Simulation summary

According to rev-vdW-DF2, Rh3In (No. 221) (lattice parameters set to Pt3In values) has a wavenumber of the lowest-lying optical phonon at the Brillouin zone centre (negative if imaginary) of 92.51 cm⁻¹.
At the PBEsol level, KNaAu2S2 (No. 38) shows a wavenumber of the lowest-lying optical phonon at the Brillouin zone centre (negative if imaginary) of 41.05 cm⁻¹, an average ε∞ of 5.293 and a mean long-wavelength refractive index of 2.300.